Simulation summary

a Ge dangling bond (backed by three Ge) near the interface of SiO2 on Ge(001) (1.0 Å into the Ge from interface 2) was studied in TASK (remark: one site in one model; one charge is only metastable; the same calculation in HSE06 failed its lab check on Si and SiC), where its transition level above valence band of Ge (+1/0) equals -0.73 eV and its transition level above valence band of Ge (0/-1) equals -0.19 eV.

P on Ge's site with added H near the interface of GeO2 on Ge(001) (3.6 Å into the Ge from interface 1) was studied in HISS (remark: one site in one model; one charge is only metastable; the same calculation in HSE06 missed its lab check), where its transition level above valence band of Ge (+2/+1) equals -0.31 eV and its transition level above valence band of Ge (+1/0) equals -0.05 eV.

H interstitial near the Ge(001) interface with Al2O3 (2.2 Å into the Ge from interface 2, the lower (001) face of Ge against Al2O3, bonded to 1 O at charge +1, bonded to 1 Ge at charge -1) was studied in HISS (remark: one site in one model; one charge is only metastable; its depth differs with its charge; the same calculation in HSE06 missed its lab check), where its transition level above valence band of Ge (+1/0) equals 1.93 eV and its transition level above valence band of Ge (+1/-1) equals 1.22 eV.

Within HSE06, a Sb atom on the Ge dangling-bond site, back-bonded to two Ge and one O, near the HfO2/Ge(001) interface (0.3 Å into the germanium from its lower (001) interface with HfO2 (interface 2)) (remark: one site in one model; one charge is only metastable; includes a wider rearrangement of the stack; this method missed its lab check) is found to have a transition level above valence band of Ge (-1/-2) of 0.98 eV.